Computed values

Q: What does HSE06 on r²SCAN+rVV10 geometries give for wurtzite ZnO with 25% Li and 25% Al on the cation sublattice (stress-free, one quasi-random Zn24Li12Al12O48 cell, lowest unconstrained path found for polarization reversal in 48 formula units)?
A: The calculated band gap (at the transition state) is 2.7 eV.

Task: estimate the r²SCAN+rVV10 result for SiMe3(NHSiMe3) adsorbed on Si(110), with one H on each top Si atom (coverage 0.80 per nm², intact).
Answer: shortest nonbonded distance from adsorbate H to surface Si 3.10 Å

Q: What does r²SCAN+rVV10 on rescaled rev-vdW-DF2 geometries give for the Si-terminated hexagonal MoSi$_{2}$(10-11) surface with one Si atom 4.5 Å below it replaced by Mg (remark: the same calculation in rev-vdW-DF2 missed its lab check on pure metals)?
A: The substitution energy (Mg taken from solid Mg, Si returned to solid Si) is 1.36 eV.

Task: estimate the HSE06-D3(BJ)//r²SCAN+rVV10 with a CCSD(T) cluster correction result for the etch step (*O)3SiF + H2O(g) → (*O)2SiF(OH) + *OH (H2O breaking the Si-O back bond; biaxially strained by -4%) on (101)-oriented α-cristobalite SiO$_{2}$ with 4.9 single surface silanol groups per square nanometer (1.50 nm² cell) (remark: not checked against measurements).
Answer: adsorption energy before reaction (negative if bound) -0.65 eV and reaction energy (from the separated reactants to the product) -0.19 eV

Task: estimate the r²SCAN result for a Si dangling bond (backed by three O) with added F near the interface of SiO2 on Si(110) (model 2) (3.5 Å into the amorphous SiO2 from interface 1) (remark: one site in one model; the site was built around H, so may be tight; a lower structure may be missing; not checked against measurements).
Answer: binding energy (positive if bound) relative to a free F atom (charge 0 before and after) 6.75 eV, binding energy (positive if bound) relative to a free F atom (Fermi level at the VBM of Si) 6.37 eV, binding energy (positive if bound) relative to a free F atom (Fermi level at mid-gap of Si) 6.75 eV and binding energy (positive if bound) relative to a free F atom (Fermi level at the CBM of Si) 6.75 eV

Task: estimate the rev-vdW-DF2//r²SCAN+rVV10 result for aniline adsorbed on fluorinated α-Al2O3(0001), with 5.1 terminal F and 5.1 bridging F per nm² (coverage 0.73 per nm², intact) (remark: not checked against measurements).
Answer: adsorption energy (negative if bound) -1.34 eV

Q: What does HSE06 on r²SCAN geometries give for an O atom (bonded to 2 In and 1 Ga at 1.90 to 2.12 Å) in amorphous indium-gallium oxide (1:1 In:Ga) (defect-free, quenched sample 6) (remark: such values missed their lab check; a learned potential made the glass)?
A: The quadrupole coupling C_Q of ¹⁷O is 5.10 MHz.

Task: estimate the r²SCAN result for an O atom (bonded to 3 In; to 4 In without the defect; 3.60 Å from the defect) at an O vacancy with one H 2.8 Å away (charge -1; as H on metal; the missing O was bonded to 4 In; the metals nearest to the vacant site are In at 1.8 Å, In at 2.1 Å, In at 2.1 Å, In at 2.6 Å and In at 3.7 Å) in amorphous form of In$_{2}$O$_{3}$ (remark: not checked against measurements; a learned potential made the glass; it may ionize in a larger cell; metals trap two of the electrons, and in HSE06 such forms are almost never as stable as charge +1; without the cell's charged background, about 0.2 eV higher per unit of positive charge; with the core hole its sign may differ).
Answer: initial-state O 1s binding-energy shift (relative to its element's mean in the defect-free film) 0.03 eV and initial-state O 1s binding-energy shift (relative to the same atom without the defect) 0.18 eV